Calculated properties

bond scission in SiH<sub>2</sub>Cl<sub>2</sub>* yielding SiHCl<sub>2</sub>* + H* on Si-terminated Mo<sub>3</sub>Si(110) after adsorption of an additional 8.9 Si atoms nm⁻², cell cross-section 1.35 nm^2 by RPBE//rev-vdW-DF2 (remark: not checked against measurements) => ΔE<sub>rxn</sub> (species adsorbed separately) -0.88 eV
Ga<sub>2</sub>O<sub>3</sub> in the amorphous phase, Ga atom (bonded to 5 O at 1.85 to 2.10 Å) (the lower in coupling of 2 such), defect-free, melt-quenched sample 7 by HSE06 on r²SCAN geometries (remark: such values missed their lab check; a learned potential made the glass) => ⁷¹Ga quadrupolar coupling constant C_Q -16.6 MHz
bare In0.5Ga0.5As(110), O atom (bonded to C, and to Ga of the surface) of intact adsorbed acetic acid, coverage 0.69 per nm² by r²SCAN ΔSCF on r²SCAN+rVV10 geometries (remark: not checked against measurements; the alloy is an ordered stand-in; less sure, as electrons probably drifted into a level that the hole pulls down) => O 1s binding energy minus that of O bonded to C in gaseous AcOH -0.49 eV, final-state term of ΔBE(O 1s) vs. gas-phase AcOH (reference O bonded to C) -2.38 eV
β-Si<sub>3</sub>N<sub>4</sub> (0001) surface with NH<sub>2</sub> and NH densities of 6.0 and 6.0 nm⁻², respectively, reaction Cr(CO)6 → Cr(CO)5* + CO (neutral ligand's displacement), periodic surface cell, 1.50 nm² by transition-state theory on rev-vdW-DF2//r²SCAN+rVV10 (remark: not checked against measurements) => log10 of the rate constant in s⁻¹ from the adsorbed state at 300 °C -0.6, log10 of the rate constant in s⁻¹ from the adsorbed state at 400 °C 1.4
the gas-phase ligand exchange TaBr5 + BCl3 → TaBr4Cl + BBrCl2 by PBE0-D3(BJ)//ωB97X-D3(BJ) (remark: not checked against measurements) => heat of reaction ΔH at 298 K 9.3 kJ/mol
non-crystalline In–Ga–Zn oxide with [In]:[Ga]:[Zn] = 4:2:3, O atom (bonded to 2 In and 2 Zn; 3.54 Å from the defect) at an O vacancy (charge +2; the missing O was bonded to 1 In, 1 Ga and 1 Zn; nearest metals In at 2.3 Å, Zn at 2.7 Å, Zn at 2.7 Å, Ga at 3.2 Å and Ga at 3.4 Å) by LAK on r²SCAN geometries (remark: such values missed their lab check; a learned potential made the glass; includes a lasting rearrangement of the glass) => nuclear quadrupole coupling constant C_Q of ¹⁷O -3.29 MHz
diamond (110) face with all other surface sites capped by H atoms, reaction H(g) + SiH3* → SiH2* + H2(g) (abstraction by a radical) at a surface C atom, neighbouring C capped by H, 1.07 nm² simulation cell by ωB97M-V//r²SCAN+rVV10 with a CCSD(T) cluster correction (remark: r2SCAN+rVV10 missed its lab check on barriers; no saddle was found) => energetic span of the reaction path, desorption included (largest rise from any state to a later one) 0.08 eV
3C-SiC in F-43m, Co<sub>Si</sub> center, 3C polytype, charge -1, spin 2, about D2d symmetry, nucleus: C with 4 Si at 1.88 to 1.89 Å, 3.61 Å from the atom with the most spin, mean of 8 alike by DD-PBE0 on HSE06 geometries => ¹³C Fermi contact term a -0.31 MHz, b(¹³C) (where A∥ = a + 2b) 0.27 MHz, net spin within the atom's Voronoi cell 0.003 electrons
W on Ga's site near the interface of amorphous HfO2 on amorphous InGa3Zn2O8, 0.9 Å into the amorphous InGa3Zn2O8 from interface 2, at a site bonded to 4 O by r2SCAN (remark: one site in one model; one charge is only metastable; the glass itself may hold the carrier) => thermodynamic transition level ε(+1/0) relative to the valence band maximum of amorphous InGa<sub>3</sub>Zn<sub>2</sub>O<sub>8</sub> 2.43 eV
Si<sub>0.5</sub>Ge<sub>0.5</sub>(100)(2×1) with one Cl per dimer atom, etch step H(g) → H (on the site's own Ge), with the surface's Ge-Si and Ge-Cl parted, and Si-Cl formed (the first reaction of H• near the Ge-Si back bond of (*Si)GeCl3; once the site has reacted with 2 Cl2), initial bond lengths at one Ge site: Ge–Cl 2.17, 2.17, 2.17 Å, Ge–Si 2.52 Å, cell area 1.22 nm² by r²SCAN+rVV10 (remark: includes the strain of a crowded layer; one random arrangement of the alloy; the path was followed in a higher electronic state) => zero-point energy correction to the reaction energy, from separated reactants to product 0.21 eV
Si monovacancy near the interface between Si<sub>2</sub>N<sub>2</sub>O and Si(001), 0.9 Å into the Si from interface 2, at a site bonded to 1 N + 1 O + 2 Si, Fermi level at the VBM of Si, against Si by HISS (remark: one site in one model; its rebonding leaves an atom further out short of a bond; not checked against measurements) => E^f (q = +2) 2.68 eV
elementary step CH<sub>3</sub>CH* + * → CH<sub>3</sub>* + CH* on Al-terminated NiAl(100) by r²SCAN+rVV10//rev-vdW-DF2 (remark: not checked against measurements) => ΔE<sub>rxn</sub> (species adsorbed separately) -0.51 eV
free-standing HfO<sub>2</sub> slab (parent phase: monoclinic P21/c, orientation: (-111), cation layers: 6), unpassivated, 44 Å² cell containing 2 Y_Hf and 1 oxygen vacancy, dopants in the first cation layer at the surface by r²SCAN+rVV10 (remark: this method missed its lab check) => yttrium segregation energy with respect to the slab center (negative values favor segregation) -1.236 eV per Y
single Mg adatom at an A step (with a square microfacet) of Al(111) by r²SCAN+rVV10 => ΔE(terrace → step foot) -0.785 eV
Ir(hfac) adsorbed on Ir(100), hfac: hexafluoroacetylacetonate by rev-vdW-DF2 => shortest Ir-Ir bond length at the adsorbate/surface interface 2.46 angstrom, nearest-neighbour C_ads–Ir_surf distance 2.14 angstrom, nearest-neighbour O_ads–Ir_surf distance 2.12 angstrom, Ir-O bond length of the adsorbed species 1.94 angstrom, longest O-C bond length in the adsorbate 1.40 angstrom, longest carbon-carbon bond length in the adsorbate 1.55 angstrom
monoclinic ZrO<sub>2</sub> in P2<sub>1</sub>/c, N<sub>O</sub> center, O_3c site, defect charge -1, N<sub>def</sub> = 1×10²⁰ cm⁻³, scattering by carriers omitted, axis convention a < b < c by HSE06 (partly with r²SCAN force constants) + T-matrix and Boltzmann transport (remark: the same calculation in r2SCAN missed its lab check on dopants that give free carriers; the defect's scattering is probably a little low; the host's anharmonic force constants fit less well than usual) => lattice contribution to the thermal conductivity along [010] at 300 K 11.5 W/m-K
O_i near the a-ZrO<sub>2</sub>/a-Al<sub>2</sub>O<sub>3</sub> interface, d = 5.3 Å into a-ZrO<sub>2</sub> (interface 1), coordination 1 O + 2 Zr for charge +2 and 3 Zr for charge -2 by HISS (remark: one site in one model; the same calculation in HSE06 missed its lab check) => thermodynamic transition level ε(+1/0) relative to the valence band maximum of amorphous ZrO<sub>2</sub> 2.03 eV
P21/c HfO<sub>2</sub> with 3.12% of the cations replaced by Mg and 3.12% by W, zero pressure, one Hf<sub>30</sub>MgWO<sub>64</sub> SQS by r²SCAN+rVV10 => mean q<sub>B</sub>(Mg) 1.77 e, mean q<sub>B</sub>(Hf) 2.72 e, mean q<sub>B</sub>(W) 3.14 e, mean q<sub>B</sub>(O) -1.35 e
amorphous HfO<sub>2</sub> surface at a coverage of 6.7 OH per nm², surface Hf atom (bonded to 6 O, and to C of the adsorbate; 3.1 Å below the adsorbate-free surface's top heavy atom; one of 2 alike) beside intact adsorbed CH2, adsorption density 0.84 nm⁻² by PBEsol ΔSCF on r²SCAN+rVV10 geometries (remark: its lab check passed, but had no case like this; one small patch, and a learned potential made the glass; its calibration, in a metal, may not carry over; at best metastable, as a reacted form is lower; a bond of the surface opens; less sure for a transition metal in a compound) => binding energy E<sub>b</sub> of the hafnium 4f7/2 level with respect to the vacuum level of the surface without adsorbates (calibrated to one measured line) 20.34 eV
Si dangling bond back-bonded to two C and one O near the SiO<sub>2</sub>/3C-SiC(001) interface, 0.8 Å into the 3C-SiC from interface 1, total charge 0, reaction: Si• + HF → Si-F + H by LC-ωPBE (remark: one path at one site in one model; not checked against measurements) => total-energy change from separated reactants to separated products 0.36 eV
AlH(CH<sub>3</sub>)(NH<sub>2</sub>) + NH<sub>3</sub> → AlH(NH<sub>2</sub>)<sub>2</sub> + CH<sub>4</sub> (gas-phase protonolysis) by ωB97M-V//ωB97X-D3(BJ) => κ<sub>Eckart</sub> (highest TS, 100 °C) 5.2, κ<sub>Eckart</sub> (highest TS, 200 °C) 2.6, κ<sub>Eckart</sub> (highest TS, 300 °C) 1.9, κ<sub>Eckart</sub> (highest TS, 400 °C) 1.6
polar orthorhombic (Pca21) HfO2 with Ca on 3.12% of the cation sites and W on 3.12% of the cation sites, stress-free, one quasi-random Hf30CaWO64 cell, lowest unconstrained path found for polarization reversal in 32 formula units by r²SCAN+rVV10 => cell volume per cation at the saddle point 33.18 Å^3, computed energy gap (at the transition state) 3.22 eV
reaction SiH3N(CH3)2* → N(CH3)2* + SiH3* on Ni-terminated δ-Ni2Si(100) (axes b < a < c) precovered with 13.4 Si per nm², cell cross-section 1.05 nm^2 by rev-vdW-DF2 (remark: the surface itself rearranges) => TS N···Si distance (bond cleavage) 2.02 angstrom, rigid-slab imaginary frequency at the first-order saddle point, given as a positive number 152 cm⁻¹, Q<sub>ads</sub>^TS (Bader, net) -0.29 e, zero-point energy correction to the forward activation energy -0.05 eV
the reaction TiCpCl3* → Ti(cyclo[CCHCHCHCH])Cl3* + H* on Si-terminated C54-TiSi2(111) precovered with 17.6 Ti per nm², 1.36 nm² cell by r²SCAN+rVV10//rev-vdW-DF2 (remark: the same calculation in rev-vdW-DF2 missed its lab check on clean surfaces' barriers; the program warned about an electronic state; an adsorbed state may be short-lived; it may split as it lands; only an estimate, as no saddle converged; further bonds break past the saddle) => activation barrier relative to the adsorbed reactant 0.49 eV
perovskite BaTiO3 with 1 Ce for Ti in 8 formula units, stress-free, space group R3m by r²SCAN+rVV10 (remark: not checked against measurements) => Ti effective coordination number 4.6, maximum Ti displacement from the ideal position 0.25 angstrom, average bond length at the Ce sites 2.193 angstrom, minimum Ce bond distance d<sub>min</sub> 2.183 angstrom, Ce effective coordination number 6, maximum Ce displacement from the ideal position 0.06 angstrom
β-PbF2(111), reaction Pb* + 2 F* + 2 PMe3(g) → Pb vacancy + PbF2(PMe3)2(g) at a top Pb atom (originally bonded to 7 F), 1.35 nm² cell by HSE06-D3(BJ)//r²SCAN+rVV10 (remark: not checked against measurements; the vacancy's form may be peculiar to r2SCAN+rVV10) => energy of the overall reaction per atom removed 1.63 eV
Pb-doped AlN (P63mc, 2.78% of Al sites substituted, 1.3×10²¹ cm⁻³), periodic dopant array, charge state q = 0, cell fixed to the undoped r2SCAN lattice, local symmetry 3m by r2SCAN (remark: not checked against measurements) => mean Pb nearest-neighbour bond length 2.222 angstrom, shortest Pb nearest-neighbor distance 2.199 angstrom, largest first-shell Pb–neighbor separation 2.292 angstrom, shift of Pb away from its nominal lattice site 0.06 angstrom, net magnetisation per impurity atom 1 μ_B, average first-shell distance around the replaced atom in the undoped lattice 1.891 angstrom
amorphous Al<sub>2</sub>O<sub>3</sub> surface at a coverage of 7.2 OH per nm², N atom (bonded to C and Ta; accepting an H bond from O) of intact adsorbed Ta(NtBu)(NEt2)3, adsorption density 0.45 nm⁻² by r²SCAN+rVV10 (remark: one small patch, and a learned potential made the glass; the surface is metastable, as it has a lower form; at best metastable, as a reacted form is lower) => nitrogen–carbon bond length 1.46 angstrom, nitrogen–tantalum bond length 1.84 angstrom, H···A hydrogen-bond length (accepted from O) 1.61 angstrom, height h above the top non-H atom of the adsorbate-free slab 1.8 angstrom
MoOCl<sub>3</sub> + HCOOH → MoO(HCOO)Cl<sub>2</sub> + HCl (gas-phase protonolysis) by transition-state theory with Eckart tunneling on CCSD(T)//ωB97X-D3(BJ) (remark: the same calculation in ωB97M-V missed its lab check on rates; overstated, as the saddle lies below the reactants; its basis overbinds saddles with such heavy atoms, so the barrier is probably too low) => log10 of the bimolecular rate constant in cm³/(molecule·s) at 100 °C (high-pressure limit) -14.4, log10 of the bimolecular rate constant in cm³/(molecule·s) at 200 °C (high-pressure limit) -14.5, log10 of the bimolecular rate constant in cm³/(molecule·s) at 300 °C (high-pressure limit) -14.6, log10 of the bimolecular rate constant in cm³/(molecule·s) at 400 °C (high-pressure limit) -14.6
H interstitial defect near the SiO<sub>2</sub>–GaN(1-100) interface, 4.6 Å from interface 1 in a-SiO<sub>2</sub>, bonded to 1 O for q = +1 and to 1 Si for q = -1 by HSE06 (remark: one site in one model; one charge is only metastable; its depth differs with its charge; this method missed its lab check) => thermodynamic transition level ε(+1/-1) relative to the valence band maximum of amorphous SiO<sub>2</sub> 4.62 eV, E<sub>CBM</sub>(a-SiO<sub>2</sub>) − ε(+1/-1) 2.85 eV
elementary step SiI<sub>3</sub>OH* + * → SiI<sub>3</sub>* + OH* on Si-terminated Mo<sub>5</sub>Si<sub>3</sub>(110) by rev-vdW-DF2 (remark: not checked against measurements; an adsorbed state has a lower form, perhaps behind a barrier) => ΔE<sub>rxn</sub> (species adsorbed separately) -1.15 eV
monoclinic ZrO<sub>2</sub>, space group P21/c, doped with scandium (12.5% of cation sites) and containing 3.12% compensating oxygen vacancies, in-plane cell vectors of the polar phase's (001) plane scaled by 0% biaxial strain, own orientation of lowest energy, one special quasi-random Zr<sub>28</sub>Sc<sub>4</sub>O<sub>62</sub> cell by LDA (remark: not checked against measurements) => total energy difference with respect to the Pca2_1 ferroelectric film -21.1 meV per formula unit